DFT results

Task: estimate the r²SCAN result for InAs with an a-Si0.7Sr0.3O1.7 overlayer (remark: a learned potential made the glass; this method failed its lab check).
Answer: insulator density 2.895 g/cm³ and insulator's optical permittivity 2.362